rhombohedral barium yttrium oxide (Ba3Y4O9) (R3, no. 146), window: 620 700 / DFT-r2SCAN / Raman shift of the strongest line from 620 to 700 cm⁻¹ 656 cm^-1 / Raman efficiency of the most intense line between 620 and 700 cm⁻¹ 0.1 10⁻⁹ per cm and steradian / combined scattering efficiency of all Raman peaks from 620 to 700 cm⁻¹ (longitudinal optical phonons omitted) 0.1 10⁻⁹ per cm and steradian / integrated intensity of the strongest Raman peak between 620 and 700 cm⁻¹ relative to the whole spectrum 0.00 % / maximum phonon frequency ω_max at the Gamma point (no NAC) 656 cm^-1